Task: estimate the PET-OMat-S (machine-learned potential) result for NiAu2Sn4 (C2/m).
Answer: formation energy -0.2 eV/atom

Task: estimate the PBEsol result for Ba2YSnO6 (Fm-3m).
Answer: density of states within about 0.4 eV of the Fermi level 0.774 states/eV per atom

Task: estimate the r2SCAN result for a Ba3SrCa2(110) slab (P4/mmm) (13.2 Å slab).
Answer: density of states within about 0.2 eV of the Fermi level 1.598 states/eV per atom

Q: What does PBEsol give for Co2PtAl3 (P4/mmm)?
A: The lowest optical phonon at the zone centre (negative if imaginary) is 79.74 cm⁻¹.

Q: What does PBEsol give for a Ti2Nb2CN3(010) slab (C2/m) (4.6 Å slab)?
A: The surface energy is 3.1 J/m2.

Q: What does r2SCAN give for a MgYSc(100) slab (P4/nmm) (5.0 Å slab)?
A: The mean distance to the nearest neighbour is 3.179 Å, the distance between the film's outermost nuclei is 3.440 Å and the shortest distance between two atoms is 3.054 Å.

Q: What does HSE06 give for the Pb_Sn defect (site 1 of 2) in InSn3Te4 (P4/mmm) (substitution level 1/12)?
A: The substitution energy is -0.3 eV.

Q: What does rVV10 give for Cl substituting for S (next to 3 Mo) in NbMo3S4Se4 (Pmm2) (1 in 16)?
A: The density of states within about 0.4 eV of the Fermi level is 0.303 states/eV per atom.